{"formula": "CHNC(CH3)NC* + O* → CNC(CH3)NC* + OH* on Ru(10-15)", "xc": "harmonic transition-state theory on r2SCAN+rVV10//rev-vdW-DF2", "remark": "the same calculation in rev-vdW-DF2 missed its lab check on barriers", "log10 of the forward rate constant in s⁻¹ at 200 °C, per site at unit coverages": -2.8, "log10 of the forward rate constant in s⁻¹ at 300 °C, per site at unit coverages": 0.2, "log10 of the forward rate constant in s⁻¹ at 400 °C, per site at unit coverages": 2.3, "log10 of the site-normalized backward rate constant in s⁻¹ at unit coverages, 300 °C": -1.6}